We ran revTPSS on pyrochlore scandium disilicate (remark: doubtful: it includes the strain energy of another functional's geometry) and found that its formation energy per atom is -3.19 eV atom⁻¹.
When Zr<sub>2</sub>NiGa<sub>3</sub> in R-3m is calculated with PET-OMat-S (machine-learned potential), the formation energy per atom is -0.56 eV atom⁻¹.
When InAl<sub>3</sub>BAs<sub>5</sub> in Cm is calculated with r²SCAN, the formation energy per atom is -0.36 eV atom⁻¹.
When Ga<sub>6</sub>P<sub>4</sub>SbAs in C222 is calculated with GGA-PBEsol, the formation energy per atom is -0.31 eV atom⁻¹.